Within GFN1-xTB (tight binding), CSiGe2 in Pmn2_1 is found to have a mean atomic volume of 18 Å³/atom.
Within r2SCAN, SrPt3Si2 in P63/mmc is found to have a mean atomic volume of 19 Å³/atom.
Within r2SCAN+D3(BJ)+SOC, Y5Ag in P4/mmm is found to have a mean atomic volume of 30 Å³/atom.
Nb2W6Mo3 in C2/m was studied in r2SCAN, where its mean atomic volume equals 16 Å³/atom.
TaMo2Se4S2 in Cm was studied in rev-vdW-DF2, where its mean atomic volume equals 20 Å³/atom.
Within r2SCAN+SOC, Sr3CaZn2 in P4/mmm is found to have a mean atomic volume of 36 Å³/atom.
AgBr3 in R-3m was studied in HSE06, where its mean atomic volume equals 33 Å³/atom.
MgMnIn4S8 in R3m was studied in PBEsol, where its mean atomic volume equals 22 Å³/atom.
Within PBEsol, Sr2SiGeF2 in Cm is found to have a mean atomic volume of 20 Å³/atom.
Sc8TaSbS4 in Amm2 was studied in HSE06, where its mean atomic volume equals 21 Å³/atom.
Within r2SCAN+D3(BJ), InGa2TeSe2 in Cm is found to have a mean atomic volume of 28 Å³/atom.
Within optB88-vdW, AgAuSn2Sb2 in P-4m2 is found to have a mean atomic volume of 27 Å³/atom.